DFT results

Task: estimate the r²SCAN+rVV10 result for initially clean m-HfO2(-111) with an adsorbed HCl density of 6.9 × 10¹⁴ cm⁻² (1.31 nm² surface cell) (remark: a rebuilt layer, which a real surface needn't reach).
Answer: mean net atomic charge (Bader) before modification, surface O that gains 1 added H neighbors -1.38 e, q_O from Bader analysis, averaged over surface O with 1 bonded added H, after modification -1.35 e, starting mean length of the surviving O–Hf back bonds at surface O to which 1 added H will be bonded 2.179 Å and ⟨d(O–Hf)⟩ of the intact back bonds after modification for surface O bonded to 1 of the added H atoms 2.229 Å